Within r2SCAN + defect scattering theory, a carbon interstitial defect in orthorhombic nickel monosilicide (NiSi) in Pnma (remark: not checked against measurements) is found to have a direction-averaged residual resistivity per atomic percent in the dilute limit of 26.4 μΩ cm per at.%, an a-axis residual resistivity per atomic percent in the dilute limit of 22.0 μΩ cm per at.%, a Δρ_0,b/c in the dilute limit of 28.0 μΩ cm per at.% and an out-of-plane (c-axis) residual resistivity per at.%, dilute limit of 29.2 μΩ cm per at.%.

Within r2SCAN+rVV10 with HSE06 band edges, In on Mo's site in 3R-MoS2 in R3m (with the pure elements as reservoirs) (remark: not checked against measurements) is found to have a formation energy with the Fermi level at midgap of 4.92 eV and a most stable charge state with the Fermi level at midgap of -1 e.

A surface Ga atom (bonded to 3 O, and to O of the adsorbate; 0.1 Å above the adsorbate-free surface's top heavy atom) beside reacted acetylacetone (enol) (split into C5H7O2 (on Ga) and H (on O)) on bare β-Ga2O3 (010) surface (adsorption density 0.73 nm⁻²) was studied in PBEsol ΔSCF on r2SCAN+rVV10 geometries (remark: its lab check passed, but had no case like this; the surface is metastable, as it has a lower form; other products may be lower), where its Ga 2p3/2 core-level shift with respect to the substrate line equals 0.70 eV.

The reaction Si-Si + H2O → Si-OH + H-Si of one molecule with one Si-Si bond in hydrogenated amorphous silicon carbide (SiC:H) with 42% H (modelled as Si40C44H60) (at the bond with the lowest transition state found) was studied in r2SCAN on r2SCAN+rVV10 geometries (remark: barely checked against measurements; the glass is a bond-switching model; probably about 0.2 eV too low, to judge by coupled cluster on molecules), where its energy barrier relative to the most stable pre-reaction complex at the bond equals 1.71 eV.